Relaxed structures from a DFT study of these cases:
- a 2-atom Bi cluster on bare GaN(10-10)
- a single Bi adatom on bare GaN(10-10)
- a 3-atom Bi cluster on bare GaN(10-10)
- a 4-atom Bi cluster on bare GaN(10-10)

They can include metastable forms and reference structures, such as a clean host or a free molecule. Learned potentials proposed many of the starting structures, and made any amorphous part.

A slab (Bi4Ga48N48), relaxed in r2SCAN+rVV10 with the first 48 atoms held:
100
Lattice="10.8451 0 0 -4.9375 9.0948 0 0 0 27.6" pbc="T T F"
N 8.517 0.959 2
N 0.464 2.475 2
N 3.256 3.991 2
N 6.048 5.507 2
N -2.005 7.022 2
N 0.787 8.538 2
Ga 1.319 0.9 2.248
Ga 4.111 2.416 2.248
Ga 6.903 3.932 2.248
Ga -1.15 5.448 2.248
Ga 1.642 6.964 2.248
Ga 4.434 8.479 2.248
Ga 6.825 0.746 2.797
Ga -1.228 2.262 2.797
Ga 1.564 3.778 2.797
Ga 4.356 5.293 2.797
Ga -3.697 6.809 2.797
Ga -0.904 8.325 2.797
N 3.105 0.939 2.882
N 5.898 2.455 2.882
N -2.156 3.97 2.882
N 0.637 5.486 2.882
N 3.429 7.002 2.882
N -4.624 8.518 2.882
N 7.118 0.207 4.729
N -0.935 1.723 4.729
N 1.857 3.238 4.729
N 4.649 4.754 4.729
N -3.404 6.27 4.729
N -0.612 7.786 4.729
Ga -0.011 0.02 4.779
Ga 2.781 1.536 4.779
Ga 5.573 3.052 4.779
Ga -2.48 4.567 4.779
Ga 0.312 6.083 4.779
Ga 3.105 7.599 4.779
N 1.699 0.199 5.649
Ga 8.215 1.514 5.622
N 4.491 1.715 5.649
Ga 0.162 3.03 5.622
N 7.284 3.231 5.649
Ga 2.955 4.546 5.622
N -0.77 4.747 5.649
Ga 5.747 6.062 5.622
N 2.023 6.263 5.649
Ga -2.306 7.578 5.622
N 4.815 7.778 5.649
Ga 0.486 9.093 5.622
Ga 1.384 0.776 7.493
N 8.518 0.969 7.481
Ga 4.185 2.285 7.487
N 0.454 2.479 7.481
Ga 6.989 3.787 7.51
N 3.245 3.986 7.468
Ga -1.075 5.297 7.51
N 6.044 5.503 7.482
Ga 1.712 6.83 7.487
N -1.999 7.024 7.482
Ga 4.503 8.357 7.493
N 0.797 8.545 7.468
Ga -3.697 6.811 8.348
Ga 6.814 0.778 8.398
N 3.096 0.951 8.39
Ga -1.25 2.303 8.419
N 5.868 2.478 8.393
Ga 1.543 3.804 8.398
N -2.178 4.012 8.421
Ga 4.329 5.29 8.364
N 0.633 5.524 8.393
N 3.424 7.016 8.39
Ga -0.886 8.346 8.364
N -4.628 8.526 8.419
Ga -0.031 0.057 10.238
N 7.092 0.193 10.211
Ga 2.817 1.571 10.207
N -0.936 1.723 10.244
N 1.882 3.252 10.212
N 4.657 4.735 10.224
Ga 3.058 7.588 10.208
N -0.6 7.769 10.224
Ga 5.665 3.017 10.275
Ga 0.291 5.988 10.274
N -3.392 6.25 10.288
Ga -2.422 4.46 10.386
Ga 5.673 6.148 10.887
Ga -2.339 7.687 10.888
N 1.707 0.231 11.156
Ga 8.188 1.524 11.225
N 4.499 1.701 11.166
Ga 0.168 3.06 11.224
N 7.292 3.181 11.163
N -0.734 4.715 11.165
N 2.029 6.25 11.164
N 4.785 7.788 11.158
Ga 2.962 4.52 11.253
Ga 0.504 9.073 11.252
Bi 1.279 1.309 13.146
Bi 3.999 2.748 13.12
Bi 1.424 7.242 13.12
Bi 4.114 8.736 13.147

A slab (Bi4Ga48N48), relaxed in r2SCAN+rVV10 with the first 48 atoms held:
100
Lattice="10.8451 0 0 -4.9375 9.0948 0 0 0 27.6" pbc="T T F"
N 8.517 0.959 2
N 0.464 2.475 2
N 3.256 3.991 2
N 6.048 5.507 2
N -2.005 7.022 2
N 0.787 8.538 2
Ga 1.319 0.9 2.248
Ga 4.111 2.416 2.248
Ga 6.903 3.932 2.248
Ga -1.15 5.448 2.248
Ga 1.642 6.964 2.248
Ga 4.434 8.479 2.248
Ga 6.825 0.746 2.797
Ga -1.228 2.262 2.797
Ga 1.564 3.778 2.797
Ga 4.356 5.293 2.797
Ga -3.697 6.809 2.797
Ga -0.904 8.325 2.797
N 3.105 0.939 2.882
N 5.898 2.455 2.882
N -2.156 3.97 2.882
N 0.637 5.486 2.882
N 3.429 7.002 2.882
N -4.624 8.518 2.882
N 7.118 0.207 4.729
N -0.935 1.723 4.729
N 1.857 3.238 4.729
N 4.649 4.754 4.729
N -3.404 6.27 4.729
N -0.612 7.786 4.729
Ga -0.011 0.02 4.779
Ga 2.781 1.536 4.779
Ga 5.573 3.052 4.779
Ga -2.48 4.567 4.779
Ga 0.312 6.083 4.779
Ga 3.105 7.599 4.779
N 1.699 0.199 5.649
Ga 8.215 1.514 5.622
N 4.491 1.715 5.649
Ga 0.162 3.03 5.622
N 7.284 3.231 5.649
Ga 2.955 4.546 5.622
N -0.77 4.747 5.649
Ga 5.747 6.062 5.622
N 2.023 6.263 5.649
Ga -2.306 7.578 5.622
N 4.815 7.778 5.649
Ga 0.486 9.093 5.622
Ga 1.401 0.767 7.501
N 8.513 0.955 7.462
Ga 4.188 2.276 7.513
N 0.469 2.476 7.462
Ga 6.973 3.794 7.49
N 3.243 3.988 7.501
Ga -1.072 5.314 7.49
N 6.04 5.501 7.474
Ga 1.717 6.822 7.513
N -1.996 7.026 7.474
Ga 4.502 8.338 7.501
N 0.796 8.547 7.501
Ga -3.716 6.845 8.335
Ga 6.852 0.773 8.405
N 3.091 0.977 8.418
Ga -1.232 2.27 8.356
N 5.906 2.48 8.415
Ga 1.527 3.769 8.405
N -2.165 3.988 8.382
Ga 4.333 5.332 8.361
N 0.61 5.493 8.415
N 3.405 7.035 8.418
Ga -0.924 8.366 8.362
N -4.637 8.541 8.365
N -0.939 1.729 10.144
Ga -2.454 4.52 10.211
N 4.663 4.722 10.249
N -3.382 6.23 10.175
N -0.592 7.757 10.249
Ga -0.004 0.009 10.253
N 7.165 0.229 10.311
Ga 5.574 2.997 10.282
N 1.813 3.211 10.311
Ga 0.358 6.053 10.282
Ga 2.784 1.511 10.359
Ga 3.124 7.583 10.359
Ga 5.367 0.137 10.885
Ga 2.87 4.669 10.885
Ga 5.706 6.185 10.955
Ga -2.386 7.679 10.955
N 1.685 0.176 11.101
N 4.842 7.779 11.1
N 4.501 1.718 11.153
N 7.298 3.244 11.204
N -0.788 4.741 11.205
N 2.016 6.256 11.152
Ga 8.311 1.53 11.27
Ga 0.098 2.959 11.269
Bi 6.749 4.275 13.105
Bi -1.356 5.764 13.105
Bi -0.737 1.358 13.394
Bi -1.912 3.521 15.008

A slab (Bi4Ga48N48), relaxed in PBEsol with the first 48 atoms held:
100
Lattice="10.8451 0 0 -4.9375 9.0948 0 0 0 27.6" pbc="T T F"
N 8.517 0.959 2
N 0.464 2.475 2
N 3.256 3.991 2
N 6.048 5.507 2
N -2.005 7.022 2
N 0.787 8.538 2
Ga 1.319 0.9 2.248
Ga 4.111 2.416 2.248
Ga 6.903 3.932 2.248
Ga -1.15 5.448 2.248
Ga 1.642 6.964 2.248
Ga 4.434 8.479 2.248
Ga 6.825 0.746 2.797
Ga -1.228 2.262 2.797
Ga 1.564 3.778 2.797
Ga 4.356 5.293 2.797
Ga -3.697 6.809 2.797
Ga -0.904 8.325 2.797
N 3.105 0.939 2.882
N 5.898 2.455 2.882
N -2.156 3.97 2.882
N 0.637 5.486 2.882
N 3.429 7.002 2.882
N -4.624 8.518 2.882
N 7.118 0.207 4.729
N -0.935 1.723 4.729
N 1.857 3.238 4.729
N 4.649 4.754 4.729
N -3.404 6.27 4.729
N -0.612 7.786 4.729
Ga -0.011 0.02 4.779
Ga 2.781 1.536 4.779
Ga 5.573 3.052 4.779
Ga -2.48 4.567 4.779
Ga 0.312 6.083 4.779
Ga 3.105 7.599 4.779
N 1.699 0.199 5.649
Ga 8.215 1.514 5.622
N 4.491 1.715 5.649
Ga 0.162 3.03 5.622
N 7.284 3.231 5.649
Ga 2.955 4.546 5.622
N -0.77 4.747 5.649
Ga 5.747 6.062 5.622
N 2.023 6.263 5.649
Ga -2.306 7.578 5.622
N 4.815 7.778 5.649
Ga 0.486 9.093 5.622
Ga 1.384 0.776 7.497
N 8.517 0.97 7.484
Ga 4.184 2.285 7.492
N 0.454 2.48 7.484
Ga 6.988 3.787 7.514
N 3.244 3.987 7.472
Ga -1.075 5.298 7.514
N 6.043 5.504 7.485
Ga 1.712 6.831 7.492
N -2 7.025 7.485
Ga 4.503 8.357 7.497
N 0.797 8.546 7.472
Ga 6.815 0.778 8.405
N 3.095 0.951 8.4
Ga -1.25 2.303 8.425
N 5.867 2.478 8.402
Ga 1.543 3.804 8.405
N -2.179 4.013 8.428
Ga 4.329 5.289 8.373
N 0.633 5.525 8.402
Ga -3.697 6.81 8.357
N 3.424 7.017 8.4
Ga -0.886 8.345 8.373
N -4.628 8.526 8.426
Ga -0.032 0.059 10.247
N 7.093 0.196 10.222
Ga 2.816 1.57 10.22
N 1.88 3.254 10.222
N 4.654 4.732 10.236
Ga 3.057 7.589 10.22
N -0.595 7.769 10.236
N -0.938 1.727 10.251
Ga 5.665 3.016 10.288
Ga 0.292 5.987 10.288
N -3.39 6.245 10.298
Ga -2.42 4.458 10.395
Ga 5.672 6.148 10.896
Ga -2.338 7.687 10.896
N 1.705 0.23 11.173
Ga 8.188 1.526 11.238
N 4.498 1.698 11.182
Ga 0.167 3.059 11.238
N 7.289 3.187 11.187
N -0.735 4.718 11.187
N 2.033 6.248 11.183
N 4.786 7.791 11.173
Ga 2.961 4.516 11.271
Ga 0.508 9.071 11.27
Bi 3.986 2.735 13.132
Bi 1.442 7.244 13.132
Bi 1.262 1.305 13.153
Bi 4.125 8.748 13.153

A slab (Bi4Ga48N48), relaxed in rev-vdW-DF2 with the first 48 atoms held:
100
Lattice="10.8451 0 0 -4.9375 9.0948 0 0 0 27.6" pbc="T T F"
N 8.517 0.959 2
N 0.464 2.475 2
N 3.256 3.991 2
N 6.048 5.507 2
N -2.005 7.022 2
N 0.787 8.538 2
Ga 1.319 0.9 2.248
Ga 4.111 2.416 2.248
Ga 6.903 3.932 2.248
Ga -1.15 5.448 2.248
Ga 1.642 6.964 2.248
Ga 4.434 8.479 2.248
Ga 6.825 0.746 2.797
Ga -1.228 2.262 2.797
Ga 1.564 3.778 2.797
Ga 4.356 5.293 2.797
Ga -3.697 6.809 2.797
Ga -0.904 8.325 2.797
N 3.105 0.939 2.882
N 5.898 2.455 2.882
N -2.156 3.97 2.882
N 0.637 5.486 2.882
N 3.429 7.002 2.882
N -4.624 8.518 2.882
N 7.118 0.207 4.729
N -0.935 1.723 4.729
N 1.857 3.238 4.729
N 4.649 4.754 4.729
N -3.404 6.27 4.729
N -0.612 7.786 4.729
Ga -0.011 0.02 4.779
Ga 2.781 1.536 4.779
Ga 5.573 3.052 4.779
Ga -2.48 4.567 4.779
Ga 0.312 6.083 4.779
Ga 3.105 7.599 4.779
N 1.699 0.199 5.649
Ga 8.215 1.514 5.622
N 4.491 1.715 5.649
Ga 0.162 3.03 5.622
N 7.284 3.231 5.649
Ga 2.955 4.546 5.622
N -0.77 4.747 5.649
Ga 5.747 6.062 5.622
N 2.023 6.263 5.649
Ga -2.306 7.578 5.622
N 4.815 7.778 5.649
Ga 0.486 9.093 5.622
Ga 1.385 0.774 7.516
N 8.517 0.972 7.5
Ga 4.187 2.282 7.509
N 0.453 2.482 7.5
Ga 6.991 3.785 7.531
N 3.244 3.988 7.487
Ga -1.075 5.294 7.531
N 6.043 5.505 7.498
Ga 1.713 6.827 7.509
N -2.001 7.025 7.498
Ga 4.504 8.354 7.516
N 0.796 8.546 7.487
Ga 6.818 0.771 8.443
N 3.095 0.953 8.436
N 5.87 2.477 8.435
Ga 1.547 3.797 8.443
Ga 4.332 5.287 8.405
N 0.633 5.522 8.435
Ga -3.696 6.809 8.39
N 3.422 7.018 8.436
Ga -0.886 8.342 8.405
Ga -1.247 2.297 8.463
N -2.178 4.012 8.468
N -4.63 8.529 8.464
Ga -0.03 0.055 10.302
N 7.095 0.196 10.276
Ga 2.818 1.566 10.271
N -0.939 1.729 10.307
Ga 5.667 3.014 10.331
N 1.878 3.252 10.276
N 4.652 4.73 10.278
Ga 0.293 5.984 10.331
N -3.39 6.245 10.34
Ga 3.059 7.584 10.271
N -0.593 7.77 10.277
Ga -2.421 4.458 10.449
Ga 5.678 6.133 10.98
Ga -2.329 7.674 10.98
N 1.708 0.228 11.248
N 4.786 7.786 11.248
Ga 8.188 1.525 11.322
N 4.5 1.702 11.25
Ga 0.169 3.059 11.321
N 7.281 3.196 11.264
Ga 2.966 4.513 11.342
N -0.739 4.729 11.264
N 2.028 6.248 11.25
Ga 0.507 9.065 11.342
Bi 4.024 2.753 13.223
Bi 1.407 7.221 13.223
Bi 1.279 1.303 13.254
Bi 4.118 8.733 13.253

A slab (Bi4Ga48N48), relaxed in PBEsol with the first 48 atoms held:
100
Lattice="10.8451 0 0 -4.9375 9.0948 0 0 0 27.6" pbc="T T F"
N 8.517 0.959 2
N 0.464 2.475 2
N 3.256 3.991 2
N 6.048 5.507 2
N -2.005 7.022 2
N 0.787 8.538 2
Ga 1.319 0.9 2.248
Ga 4.111 2.416 2.248
Ga 6.903 3.932 2.248
Ga -1.15 5.448 2.248
Ga 1.642 6.964 2.248
Ga 4.434 8.479 2.248
Ga 6.825 0.746 2.797
Ga -1.228 2.262 2.797
Ga 1.564 3.778 2.797
Ga 4.356 5.293 2.797
Ga -3.697 6.809 2.797
Ga -0.904 8.325 2.797
N 3.105 0.939 2.882
N 5.898 2.455 2.882
N -2.156 3.97 2.882
N 0.637 5.486 2.882
N 3.429 7.002 2.882
N -4.624 8.518 2.882
N 7.118 0.207 4.729
N -0.935 1.723 4.729
N 1.857 3.238 4.729
N 4.649 4.754 4.729
N -3.404 6.27 4.729
N -0.612 7.786 4.729
Ga -0.011 0.02 4.779
Ga 2.781 1.536 4.779
Ga 5.573 3.052 4.779
Ga -2.48 4.567 4.779
Ga 0.312 6.083 4.779
Ga 3.105 7.599 4.779
N 1.699 0.199 5.649
Ga 8.215 1.514 5.622
N 4.491 1.715 5.649
Ga 0.162 3.03 5.622
N 7.284 3.231 5.649
Ga 2.955 4.546 5.622
N -0.77 4.747 5.649
Ga 5.747 6.062 5.622
N 2.023 6.263 5.649
Ga -2.306 7.578 5.622
N 4.815 7.778 5.649
Ga 0.486 9.093 5.622
Ga 1.4 0.767 7.505
N 8.512 0.955 7.465
Ga 4.189 2.276 7.517
N 0.47 2.477 7.465
Ga 6.973 3.794 7.494
N 3.243 3.99 7.504
Ga -1.073 5.314 7.494
N 6.04 5.503 7.477
Ga 1.717 6.822 7.517
N -1.997 7.027 7.477
Ga 4.502 8.338 7.505
N 0.795 8.548 7.504
Ga -3.716 6.845 8.346
Ga 6.852 0.771 8.413
N 3.09 0.977 8.427
Ga -1.232 2.269 8.361
N 5.906 2.48 8.423
Ga 1.529 3.769 8.413
N -2.165 3.987 8.39
Ga 4.334 5.332 8.371
N 0.61 5.493 8.423
N 3.405 7.035 8.427
Ga -0.925 8.365 8.371
N -4.637 8.542 8.376
N -0.938 1.728 10.153
Ga -2.454 4.519 10.223
N -3.382 6.231 10.188
Ga -0.004 0.007 10.268
N 7.166 0.228 10.321
Ga 5.573 2.997 10.293
N 1.813 3.21 10.321
N 4.665 4.723 10.261
Ga 0.358 6.054 10.293
N -0.595 7.756 10.261
Ga 2.784 1.509 10.369
Ga 3.126 7.582 10.368
Ga 5.364 0.142 10.888
Ga 2.867 4.674 10.888
Ga 5.706 6.186 10.973
Ga -2.388 7.68 10.973
N 1.682 0.181 11.13
N 4.839 7.783 11.13
N 4.497 1.722 11.173
N 7.297 3.241 11.219
N -0.786 4.741 11.219
N 2.014 6.261 11.173
Ga 8.311 1.53 11.28
Ga 0.098 2.959 11.28
Bi 6.755 4.278 13.114
Bi -1.36 5.76 13.114
Bi -0.734 1.351 13.396
Bi -1.905 3.508 15.007

A slab (Bi4Ga48N48), relaxed in rev-vdW-DF2 with the first 48 atoms held:
100
Lattice="10.8451 0 0 -4.9375 9.0948 0 0 0 27.6" pbc="T T F"
N 8.517 0.959 2
N 0.464 2.475 2
N 3.256 3.991 2
N 6.048 5.507 2
N -2.005 7.022 2
N 0.787 8.538 2
Ga 1.319 0.9 2.248
Ga 4.111 2.416 2.248
Ga 6.903 3.932 2.248
Ga -1.15 5.448 2.248
Ga 1.642 6.964 2.248
Ga 4.434 8.479 2.248
Ga 6.825 0.746 2.797
Ga -1.228 2.262 2.797
Ga 1.564 3.778 2.797
Ga 4.356 5.293 2.797
Ga -3.697 6.809 2.797
Ga -0.904 8.325 2.797
N 3.105 0.939 2.882
N 5.898 2.455 2.882
N -2.156 3.97 2.882
N 0.637 5.486 2.882
N 3.429 7.002 2.882
N -4.624 8.518 2.882
N 7.118 0.207 4.729
N -0.935 1.723 4.729
N 1.857 3.238 4.729
N 4.649 4.754 4.729
N -3.404 6.27 4.729
N -0.612 7.786 4.729
Ga -0.011 0.02 4.779
Ga 2.781 1.536 4.779
Ga 5.573 3.052 4.779
Ga -2.48 4.567 4.779
Ga 0.312 6.083 4.779
Ga 3.105 7.599 4.779
N 1.699 0.199 5.649
Ga 8.215 1.514 5.622
N 4.491 1.715 5.649
Ga 0.162 3.03 5.622
N 7.284 3.231 5.649
Ga 2.955 4.546 5.622
N -0.77 4.747 5.649
Ga 5.747 6.062 5.622
N 2.023 6.263 5.649
Ga -2.306 7.578 5.622
N 4.815 7.778 5.649
Ga 0.486 9.093 5.622
Ga 1.402 0.764 7.522
N 8.513 0.958 7.481
Ga 4.19 2.273 7.536
N 0.467 2.478 7.481
Ga 6.975 3.789 7.513
N 3.243 3.99 7.518
Ga -1.07 5.31 7.513
N 6.04 5.502 7.491
Ga 1.719 6.819 7.536
N -1.997 7.027 7.491
Ga 4.503 8.335 7.522
N 0.795 8.549 7.518
Ga 6.853 0.767 8.446
Ga -1.23 2.265 8.402
Ga 1.531 3.765 8.446
N -2.166 3.989 8.429
Ga 4.336 5.327 8.403
Ga -3.712 6.838 8.379
Ga -0.922 8.361 8.403
N -4.637 8.541 8.411
N 3.09 0.977 8.465
N 5.905 2.48 8.461
N 0.611 5.494 8.461
N 3.405 7.036 8.465
N -0.94 1.731 10.208
N -3.381 6.228 10.233
Ga -0.003 0.006 10.312
Ga 5.578 2.993 10.345
Ga -2.449 4.512 10.279
N 4.665 4.722 10.304
Ga 0.359 6.047 10.345
N -0.594 7.755 10.304
N 7.166 0.228 10.366
Ga 2.786 1.506 10.423
N 1.813 3.21 10.366
Ga 3.127 7.579 10.423
Ga 5.368 0.133 10.974
Ga 2.872 4.665 10.974
Ga 5.71 6.18 11.047
Ga -2.385 7.673 11.047
N 1.679 0.182 11.201
N 4.84 7.786 11.201
N 4.498 1.724 11.252
N 7.297 3.241 11.296
N -0.786 4.741 11.297
N 2.011 6.262 11.252
Ga 8.313 1.518 11.359
Ga 0.106 2.95 11.359
Bi 6.738 4.268 13.216
Bi -1.342 5.77 13.216
Bi -0.713 1.313 13.485
Bi -1.895 3.49 15.124
